Simulation summary

At the r2SCAN+rVV10 level, Pd$_{2}$PtB$_{2}$ (C2) (remark: doubtful: it includes the strain energy of another functional's geometry) shows an energy of mixing from Pt3B2 and Pd3B2 in the R-3c structure of -20.54 meV/atom.